{"formula": "Ru3Co3Ni", "sg": "I4mm", "case": "-3% biaxial strain in the (001) plane", "xc": "DFT (r2SCAN)", "average DOS within approximately ±0.2 eV of the Fermi level [states/eV per atom]": 1.016, "degree of spin polarisation around EF [%]": -12.45, "max. atomic spin moment ms [μ_B]": 2.033}
{"formula": "cubic Ba₂TlNbO₆", "sg": "Fm3̄m", "xc": "MACE-MPA-0 (machine-learned potential)", "remark": "without LO-TO splitting", "top zone-centre optical mode [1/cm]": 711}
{"formula": "cubic CaB₆ (calcium hexaboride)", "sg": "Pm3̄m", "xc": "PET-OMat-S (machine-learned potential)", "E_f [eV/atom]": -0.4, "measured": "formation enthalpy = -28.6 kcal/mol (298 K)"}
{"formula": "orthorhombic MnAl₆", "case": "-1.5% uniaxial strain along [001]", "xc": "PET-OMAD-S (machine-learned potential)", "strain energy Es [meV per atom]": 1.387, "uniaxial normal stress (compression negative) [GPa]": -2.081}